A Si-on-O substitution in rutile germania [P4₂/mnm] was studied in DD-RSH-CAM, where its distance from the Si atom to its nearest neighbour, O (charge +6) equals 1.67 Å and its displacement of the Si atom from the lattice site (charge +6) equals 1.56 Å.